First-principles data

We ran r²SCAN+U on hexagonal FeInO3 (P63/mmc) and found that its net spin moment is 0.00 Bohr magnetons per atom.
We ran r²SCAN+U on BaMgCrF7 (P2_1/c) (remark: the magnetic order is undecided) and found that its net spin moment is 0.30 Bohr magnetons per atom.
We ran r²SCAN on LiSrIn4 (Immm) and found that its net spin moment is 0.00 Bohr magnetons per atom.
We ran r²SCAN on Cr2Mn3Ga (P4/mmm) and found that its net spin moment is 0.82 Bohr magnetons per atom.
When chalcopyrite magnesium silicon arsenide is calculated with HSE06+D3, the net spin moment is 0.00 Bohr magnetons per atom.
We ran r²SCAN on Cd2ZnTe3 (Cc) and found that its net spin moment is 0.00 Bohr magnetons per atom.
We ran r²SCAN+rVV10 on Sr4LaTi5O15 (C2/m) and found that its net spin moment is 0.00 Bohr magnetons per atom.
When Ce2In3Ge3 (Pmmm) is calculated with r²SCAN, the net spin moment is 0.00 Bohr magnetons per atom.
When Bi2GeTe4 (R-3m) is calculated with rev-vdW-DF2, the net spin moment is 0.00 Bohr magnetons per atom.
When KTlS3 (Cmc21) is calculated with r²SCAN+rVV10, the net spin moment is 0.00 Bohr magnetons per atom.
When In3AsTe3 (Cm) is calculated with HSE, the net spin moment is 0.00 Bohr magnetons per atom.
We ran r²SCAN+rVV10 on GeSiS3 (P2_1/c) and found that its net spin moment is 0.00 Bohr magnetons per atom.
When Nd2O2(O2) (C2/m) is calculated with r²SCAN+rVV10 (remark: 4f moments left out), the net spin moment is 0.00 Bohr magnetons per atom.
When Ti3Re (Immm) is calculated with r²SCAN, the net spin moment is 0.00 Bohr magnetons per atom.
When Mg3In (P6_3/mmc) is calculated with r²SCAN, the net spin moment is 0.00 Bohr magnetons per atom.
We ran r²SCAN on LuAlB4 (Pbam) and found that its net spin moment is 0.00 Bohr magnetons per atom.
When MgHgTeSe (R3m) is calculated with r²SCAN+rVV10, the net spin moment is 0.00 Bohr magnetons per atom.
When Fe6Sn23 (Fm-3m) is calculated with r²SCAN, the net spin moment is 0.00 Bohr magnetons per atom.
We ran r²SCAN+U on Mg2MnWO6 (R3) and found that its net spin moment is 0.00 Bohr magnetons per atom.
We ran r²SCAN+rVV10 on KScS2 (P6_3/mmc) and found that its net spin moment is 0.00 Bohr magnetons per atom.
We ran r²SCAN+U on Sr6MnSc(BO3)6 (P-1) (remark: the magnetic order is undecided) and found that its net spin moment is 0.12 Bohr magnetons per atom.
We ran r²SCAN on Pd3Ag4 (Immm) and found that its net spin moment is 0.00 Bohr magnetons per atom.
When MgZnSeS (P3m1) is calculated with r²SCAN, the net spin moment is 0.00 Bohr magnetons per atom.
When half-Heusler yttrium platinum bismuthide is calculated with GGA-PBEsol, the net spin moment is 0.00 Bohr magnetons per atom.